First-principles data

When GeS4Tl2U [P2/m, #10] is calculated with r2SCAN+rVV10, the largest spin moment within a sphere is 1.89 μB. When Ca2Pt4Sn3Zn [P-4m2, #115] is calculated with r2SCAN, the calculated band gap is 0.00 eV. We ran r2SCAN+rVV10 on Br5RbTi [Imm2, #44] and found that its electron density of states mass is 15 m_e, its effective density of conduction states at 300 K is 1.5e+21 per cm³, its distance to the next conduction band is 0.02 eV, its hole mass is 2.3 m_e, its hole density of states mass is 2.7 m_e and its effective density of valence states at 300 K is 1.1e+20 per cm³. We ran r2SCAN on Mg3Sc2Zr3 [Amm2, #38] and found that its mean Bader charge (Sc) is 1.02 e, its mean Bader charge (Mg) is 0.98 e and its mean Bader charge (Zr) is -1.66 e.